According to AFQMC, TlLiMg₃O₄ (space group Cm) has a cohesive energy (E_coh) of 4.471 eV/atom.

According to AFQMC, SrLiSb (space group P-6m2) has a cohesive energy (E_coh) of 3.047 eV/atom.